Al5P3As2 [C2]
functional: PET-MAD-S 1.6 (machine-learned potential)
lowest ω<sub>opt</sub>(Γ) (< 0 if imaginary): 132.0 cm^-1

Ti<sub>2</sub>MnF<sub>9</sub> [P-3m1]
functional: DFT-HSE06
calculated electronic gap between occupied and empty levels: 0.000 eV
highest spin moment of any atom: 4.463 μ_B

Tl<sub>2</sub>MnCl<sub>6</sub> [Fm-3m]
functional: DFT-HSE06
total magnetic moment per atom: 0.33 μ_B/atom

Ba<sub>2</sub>Sr<sub>2</sub>Se<sub>3</sub>Te [I4/mmm]
functional: DFT (LDA)
remark: doubtful: it includes the strain energy of another functional's geometry
E<sub>f</sub>: -1.94 eV per atom

La<sub>2</sub>Fe<sub>3</sub> [P-3m1], (10-10) surface plane, 7.0 Å thin film
functional: PET-OMat-S (machine-learned potential)
surface energy γ: 1.12 J/m^2

MnGaGe [P4/nmm], platinum incorporated on the gallium sublattice (Pt<sub>Ga</sub>), 1 of 8 replaced
functional: DFT-r2SCAN
mean density of states in a window of roughly ±0.4 eV centred on E<sub>F</sub>: 0.445 states/eV per atom
spin polarization ratio near the Fermi energy: 7.11 %
total spin magnetic moment of the cell: 19.41 μ_B
highest spin moment of any atom: 2.714 μ_B

MnPtF<sub>6</sub> [R-3], (10-10) surface plane, 4.5 Å thin film
functional: PET-OMat-S (machine-learned potential)
remark: not the ground state
surface energy γ: 0.56 J/m^2

HfZr<sub>3</sub>NbN<sub>5</sub> [R3m], neutral oxygen interstitial (O<sub>i</sub>), 30-site supercell, all Δμ = 0 relative to the elemental phases
functional: MACE-MPA-0 (machine-learned potential)
formation energy E<sub>f</sub>: -0.67 eV